Calculations on SrRh5As2 [Immm, #71] with r²SCAN yield a density of 9.27 g/cm³, an energy above competing phases of 28 meV/atom, a cohesive energy of 4.90 eV/atom and a states at Fermi level of 0.51 per eV per atom.

With r²SCAN, we obtain for InGeSbO6 [P312, #149] a bulk modulus of 184 GPa.

Calculations on Ti5Co8Rh2In5 [I4/mmm, #139] with r²SCAN yield a bulk modulus of 157 GPa.

With HSE06, we obtain for Sc4C3 [I-43d, #220] a computed least direct gap of 0.97 eV.

Calculations on AgNOF4 [P21/c] with r²SCAN yield a volume of 14 Å³ per atom.

With r2SCAN+U, we obtain for Ti2Si2O7 [P2_1/c, #14] a density of 3.62 g/cm³ and an energy above competing phases of -1 meV/atom.

Calculations on Zr(HPO4)F2 [P2, #3] with r²SCAN yield a bulk modulus of 37 GPa.

Calculations on CaMgRe2O6 [Pmc2_1, #26] with HSE06 yield a formation energy of -2.0 eV per atom.